Simulation summary

Formula  Space group  Theory  Enthalpy of mixing ΔH_mix from the Pmm2 end members Al4As3Sb and Ga4As3Sb [meV per atom]
AlGa3As3Sb  Pmm2, no. 25  r²SCAN  -7.483